Simulation summary

When a surface Ir atom (bonded to 9 Ir, and to F of the adsorbate; 1.3 Å below the adsorbate-free surface's top heavy atom) beside reacted HF (split into F (on Ir) and H (on O)) on Ir(111), with a quarter layer of O in fcc hollows (2×2) (coverage 0.98 per nm²) is calculated with r2SCAN ΔSCF on r2SCAN+rVV10 geometries (remark: its lab check passed, but had no case like this; other products may be lower), the binding energy Eb of the iridium 4f7/2 level with respect to the Fermi energy after calibration to one experimental line is 60.71 eV, the ΔEB(Ir 4f7/2) relative to the substrate line is -0.10 eV, the initial-state component of the Ir 4f7/2 binding energy shift with respect to the substrate line is -0.13 eV and the final-state term of ΔEB(Ir 4f7/2) relative to the substrate peak is 0.03 eV.